Computed values

Q: What does r2SCAN meta-GGA give for Mn6FeSnN2 (space group Fm-3m)?
A: The net spin moment is 2.2 μ_B/atom.

Task: estimate the r2SCAN+rVV10 result for AuAlTeS (space group Cc).
Answer: net spin moment 0.0 μ_B/atom

Q: What does r2SCAN+U give for Ba16Co15RhO48 (space group P-1) (remark: the magnetic order is undecided)?
A: The net spin moment is 0.0 μ_B/atom.

Q: What does r2SCAN meta-GGA give for Zr5Pb3S (space group P63/mcm)?
A: The net spin moment is 0.0 μ_B/atom.

Task: estimate the r2SCAN+rVV10 result for ScBC (space group P63/mmc).
Answer: net spin moment 0.0 μ_B/atom

Task: estimate the r2SCAN+rVV10 result for NdCu2Sn2 (space group C2/m) (remark: 4f moments left out).
Answer: net spin moment 0.0 μ_B/atom

Task: estimate the r2SCAN meta-GGA result for ThMgIn2 (space group P4/mmm).
Answer: net spin moment 0.0 μ_B/atom

Task: estimate the r2SCANh result for Ga15AlAs12P4 (space group R3m).
Answer: net spin moment 0.0 μ_B/atom

Task: estimate the r2SCAN+rVV10 result for KLaS4 (space group P4/nbm).
Answer: net spin moment 0.0 μ_B/atom

Q: What does r2SCAN meta-GGA give for TiTaN2 (space group P4/mmm)?
A: The net spin moment is 0.0 μ_B/atom.

Task: estimate the r2SCAN meta-GGA result for NbIrSi (space group Pnma).
Answer: net spin moment 0.0 μ_B/atom

Task: estimate the HSE06 hybrid DFT result for Sn3GeO5 (space group P21).
Answer: net spin moment 0.0 μ_B/atom

Q: What does optB86b-vdW give for 1T-TiSeS (space group P3m1)?
A: The net spin moment is 0.0 μ_B/atom.

Q: What does r2SCAN meta-GGA give for AlTaO4 (space group C2/m)?
A: The net spin moment is 0.0 μ_B/atom.

Task: estimate the r2SCAN+rVV10 result for GaSiS3 (space group P-31m).
Answer: net spin moment 0.0 μ_B/atom

Q: What does r2SCAN meta-GGA give for Be36Ge(CN2)35N2 (space group I-42m)?
A: The net spin moment is 0.0 μ_B/atom.

Task: estimate the r2SCAN+rVV10 result for C5H9O2N (space group P21/c).
Answer: net spin moment 0.0 μ_B/atom

Task: estimate the r2SCAN+rVV10 result for K4CdO3 (space group Cc).
Answer: net spin moment 0.0 μ_B/atom

Task: estimate the r2SCAN meta-GGA result for ZrCu5Al7 (space group Imm2).
Answer: net spin moment 0.0 μ_B/atom

Q: What does r2SCAN meta-GGA give for PrBO3 (space group Pnma) (remark: 4f moments left out)?
A: The net spin moment is 0.0 μ_B/atom.

Task: estimate the r2SCAN meta-GGA result for CaLaNiFeO6 (space group Pc).
Answer: net spin moment 0.5 μ_B/atom

Task: estimate the r2SCAN+rVV10 result for Sc5Hf5Si6 (space group Amm2).
Answer: net spin moment 0.0 μ_B/atom

Task: estimate the r2SCAN meta-GGA result for AgMg2F5 (space group Cmcm).
Answer: net spin moment 0.0 μ_B/atom

Q: What does r2SCAN meta-GGA give for IrVO5 (space group C2/c)?
A: The net spin moment is 0.0 μ_B/atom.

Q: What does r2SCAN meta-GGA give for coldwellite (Pd3Ag2S)?
A: The net spin moment is 0.0 μ_B/atom.

Q: What does r2SCAN meta-GGA give for Mo2NiP (space group C2/m)?
A: The net spin moment is 0.0 μ_B/atom.

Task: estimate the r2SCAN+rVV10 result for CuZn2AlSe4 (space group I-4).
Answer: net spin moment 0.0 μ_B/atom

Q: What does r2SCAN meta-GGA give for Sm3NS3 (space group Pnma) (remark: 4f moments left out)?
A: The net spin moment is 0.0 μ_B/atom.

Task: estimate the r2SCAN meta-GGA result for Zr3Ru5Si2 (space group P4/mbm).
Answer: net spin moment 0.0 μ_B/atom

Task: estimate the r2SCAN meta-GGA result for Hf2NbPb (space group P42/mmc) (remark: the magnetic order is undecided).
Answer: net spin moment 0.1 μ_B/atom

Task: estimate the r2SCAN meta-GGA result for Pd3Sn2 (space group Ibam).
Answer: net spin moment 0.0 μ_B/atom

Q: What does r2SCAN meta-GGA give for La3Ru (space group Pnma)?
A: The net spin moment is 0.0 μ_B/atom.